Computed values

Crystal; Space group; Case; Method; Result
intermetallic FeNiCdZn; Pmm2; biaxially strained by +2.4% in the (001) plane; revPBE; "near-Fermi-level density of states (DOS, window half-width ≈ 0.2 eV) 0.672 states/eV per atom; average band velocity magnitude at E_F 3.213 10⁵ m/s; spin polarisation near the Fermi level -51.88 %; largest atomic spin magnetic moment 2.807 μB"
intermetallic Pd2Mg3; P-3m1; -; LDA (VWN); near-Fermi-level density of states (DOS, window half-width ≈ 0.2 eV) 0.376 states/eV per atom